DFT results

Calculations on cubic cesium mercury sulfide (Cs2HgS) (space group Fm-3m, cubic) with PET-OMAD-S+D3(BJ) (machine-learned potential) yield an isotropic aggregate V_P of 2.415 km s⁻¹, a polycrystalline shear wave velocity of 1.289 km s⁻¹ and a θ_D from elastic constants of 134.1 K. Calculations on cubic silver antimonide (Ag3Sb) (space group Pm-3m, cubic) with DFT-PBEsol yield a theoretical energy band gap of 0.00 eV. As measured, Ag3Sb (phase not stated) has a band gap of 0 eV (metallic, no gap). With DFT-PBE, we obtain for orthorhombic thulium nickel germanide (Tm2Ni3Ge5) (space group Ibam, orthorhombic) a unit cell dimension a of 9.740 Å, a unit-cell parameter b of 11.50 Å and a c-axis lattice parameter of 5.859 Å. Calculations on monoclinic ordered Ge1.5Si1.5N4 (space group Pm, monoclinic) (+4.5% shear strain between [100] and [010]) with DFT-PBEsol yield a CBM effective mass of 0.37 m0.